DFT (r2SCAN) gives HgTiO3 in #167 a calculated least direct gap of 1.83 eV and a calculated band gap with spin-orbit coupling of 1.75 eV. r2SCAN+rVV10 gives Rb2(OH)Br in #11 a bulk modulus of 18 GPa. DFT (r2SCAN) gives Be2SnGeAs4 in #82 a mean Bader charge (Be) of 1.57 e, a mean Bader charge (Sn) of 0.80 e, a mean Bader charge (Ge) of 0.51 e and a mean Bader charge (As) of -1.11 e. DFT (r2SCAN) predicts that Tl2CdF8 in #12 has a mean Bader basin volume (Tl) of 14.6 Å³, a mean Bader basin volume (Cd) of 14.7 Å³ and a mean Bader basin volume (F) of 15.3 Å³. r2SCAN+rVV10 gives CoNbTe2 in #156 a calculated least direct gap of 0.85 eV and a calculated band gap with spin-orbit coupling of 0.49 eV. DFT (r2SCAN) gives HoGa3 in P63/mmc an interband ε2 (0.5 eV) of 143, an interband ε2 (0.75 eV) of 91, an interband ε2 (1 eV) of 61, an interband ε2 (1.25 eV) of 44, an interband ε2 (1.5 eV) of 43 and an interband ε2 (2 eV) of 32. DFT (r2SCAN) predicts that W2OsB2 in Pnnm has an elastic constant (C44) of 244 GPa, an elastic constant (C55) of 242 GPa and an elastic constant (C66) of 95.7 GPa. hybrid DFT (HSE06) gives GaIr2O6 in P321 a calculated band gap of 0.00 eV.